Compound & Symmetry & Theory & Remark & Enthalpy of formation [eV atom⁻¹] & expt. \\
\hline
PbBi$_2$TiO$_6$ & R3 & r²SCAN & - & -1.8 & - \\
HfZrCSe & P6$_3$mc & r2SCAN+SOC & - & -1.4 & - \\
Ca$_4$In & I4/m & HSE & - & -0.2 & - \\
La2Ag3NiAl2 & P3m1 & PET-OMat-S (machine-learned potential) & - & -0.3 & - \\
LiYSeTe & R3m & GGA-PBEsol & - & -1.5 & - \\
AgSi & P2$_1$/m & GGA-PBEsol & - & 0.2 & - \\
Ta$_2$NbN$_3$ & P-62c & r2SCAN-L & - & -1.3 & - \\
CsHHfF6 & P1 & HSE & - & -3.2 & - \\
In2SeS & R3m & r2SCAN+rVV10 & doubtful: it includes the strain energy of another functional's geometry & -0.6 & - \\
TiMoGe$_2$ & Imm2 & WC & doubtful: it includes the strain energy of another functional's geometry & -0.2 & - \\
Na$_3$LuBrCl$_5$ & P1 & HSE & - & -2.1 & - \\
VTiTaO$_6$ & P4$_2$nm & GGA-PBEsol & - & -2.8 & - \\
PdNi4Zn5 & P4/mmm & HSE & doubtful: it includes the strain energy of another functional's geometry & -0.3 & - \\
hexagonal GeSe & - & LDA & doubtful: it includes the strain energy of another functional's geometry & -0.2 & GeSe (Pnma): formation enthalpy -50.3 kJ/mol, or -0.261 eV/atom (298.15 K, fluorine combustion calorimetry) \\
Fe$_5$Al$_4$Si & P4/mmm & SevenNet-0 (machine-learned potential) & - & -0.4 & - \\
KCuTe & P-6m2 & LDA & - & -0.5 & - \\